Simulation summary

Compound; Space group; Case; Functional; Result
C14H26NiO6; P-1; -; HSE; largest spin moment on one atom 1.726 μB
CrCuSr2O3S; Pmmn; spins up-down-up-down; HSE; "largest spin moment on one atom 2.765 μB; energy relative to the parallel start -0.922 meV per Cr atom"
CrSrF4; I4/mcm; spins ferromagnetic; GGA-PBEsol; largest spin moment on one atom 2.959 μB
V2SnS6; C2/m; spins alternating (010) planes; r2SCAN+D3(BJ); "largest spin moment on one atom 0.897 μB; energy relative to the ferromagnetic start 120.3 meV per V atom"